First-principles data

Task: estimate the r²SCAN result for AlAuCaSr (No. 38).
Answer: R(450 nm) 49 %, R(550 nm) 58 %, R(633 nm) 68 % and R(650 nm) 69 %

Task: estimate the r²SCAN result for LaPt3B (Imma).
Answer: R(450 nm) 51 %, R(550 nm) 48 %, R(633 nm) 52 % and R(650 nm) 52 %

Task: estimate the r²SCAN result for BiPd2 (No. 63).
Answer: R(450 nm) 58 %, R(550 nm) 63 %, R(633 nm) 60 % and R(650 nm) 60 %

Q: What does r²SCAN give for HfRuGa5 (P4/mmm)?
A: The R(450 nm) is 44 %, the R(550 nm) is 47 %, the R(633 nm) is 52 % and the R(650 nm) is 52 %.

Task: estimate the r²SCAN result for Zr5C4N (No. 71).
Answer: R(450 nm) 38 %, R(550 nm) 38 %, R(633 nm) 39 % and R(650 nm) 39 %

Task: estimate the r2SCAN+rVV10 result for Y6SnTe3Se2 (C2/m).
Answer: R(450 nm) 29 %, R(550 nm) 30 %, R(633 nm) 28 % and R(650 nm) 27 %

Q: What does r²SCAN give for Pd4Ni2As3 (No. 38)?
A: The R(450 nm) is 48 %, the R(550 nm) is 51 %, the R(633 nm) is 55 % and the R(650 nm) is 56 %.

Q: What does r²SCAN give for CoSc6Sb2 (No. 189)?
A: The R(450 nm) is 40 %, the R(550 nm) is 42 %, the R(633 nm) is 46 % and the R(650 nm) is 46 %.

Task: estimate the r²SCAN result for Ga4AuLa5 (No. 123).
Answer: R(450 nm) 61 %, R(550 nm) 62 %, R(633 nm) 61 % and R(650 nm) 62 %

Q: What does r²SCAN give for Cu2Ca3Ge4 (No. 12)?
A: The R(450 nm) is 45 %, the R(550 nm) is 42 %, the R(633 nm) is 38 % and the R(650 nm) is 38 %.

Task: estimate the r²SCAN result for ZnSrBa (No. 107).
Answer: R(450 nm) 47 %, R(550 nm) 64 %, R(633 nm) 64 % and R(650 nm) 62 %

Q: What does r²SCAN give for CoMn3Ti4 (No. 123)?
A: The R(450 nm) is 55 %, the R(550 nm) is 52 %, the R(633 nm) is 52 % and the R(650 nm) is 52 %.

Q: What does r²SCAN give for Ga5CuMg (No. 123)?
A: The R(450 nm) is 84 %, the R(550 nm) is 78 %, the R(633 nm) is 79 % and the R(650 nm) is 80 %.

Task: estimate the r²SCAN result for AgPt2Ba5 (No. 140).
Answer: R(450 nm) 34 %, R(550 nm) 47 %, R(633 nm) 47 % and R(650 nm) 49 %

Q: What does r²SCAN give for Rh2Ge3 (No. 12)?
A: The R(450 nm) is 48 %, the R(550 nm) is 51 %, the R(633 nm) is 50 % and the R(650 nm) is 50 %.

Q: What does r²SCAN give for Au4Ag3Pt (No. 71)?
A: The R(450 nm) is 56 %, the R(550 nm) is 66 %, the R(633 nm) is 72 % and the R(650 nm) is 73 %.

Task: estimate the r²SCAN result for YRhBC (P4/nmm).
Answer: R(450 nm) 47 %, R(550 nm) 45 %, R(633 nm) 48 % and R(650 nm) 50 %

Task: estimate the r²SCAN result for Y3PtAg2 (P-3m1).
Answer: R(450 nm) 27 %, R(550 nm) 44 %, R(633 nm) 51 % and R(650 nm) 55 %

Task: estimate the r²SCAN result for CoNi2Rh (I4/mmm).
Answer: R(450 nm) 69 %, R(550 nm) 67 %, R(633 nm) 68 % and R(650 nm) 67 %

Q: What does r²SCAN give for niggliite (SnPt)?
A: The R(450 nm) is 60 %, the R(550 nm) is 57 %, the R(633 nm) is 60 % and the R(650 nm) is 59 %.

Q: What does r²SCAN give for Zn3Mg4 (No. 176)?
A: The R(450 nm) is 86 %, the R(550 nm) is 85 %, the R(633 nm) is 83 % and the R(650 nm) is 83 %.

Task: estimate the r²SCAN result for Sn2Zn2Mg2Ba (No. 166).
Answer: R(450 nm) 62 %, R(550 nm) 59 %, R(633 nm) 55 % and R(650 nm) 55 %

Task: estimate the r²SCAN result for YPd6Ge (P4/mmm).
Answer: R(450 nm) 56 %, R(550 nm) 57 %, R(633 nm) 57 % and R(650 nm) 57 %

Task: estimate the r²SCAN result for Al5Ca3Ba2Si5 (No. 187).
Answer: R(450 nm) 37 %, R(550 nm) 41 %, R(633 nm) 36 % and R(650 nm) 36 %